1. RbAlTiO4 [No. 33]: r2SCAN, static, by perturbation theory d_powder(ω = 0) 1.43 pm/V, static second-harmonic d coefficient for like polarizations in the most favorable direction 2.18 pm/V
2. RbSb3O4Cl2 [Amm2]: r2SCAN, static, by perturbation theory d_powder(ω = 0) 7.75 pm/V, static second-harmonic d coefficient for like polarizations in the most favorable direction 9.73 pm/V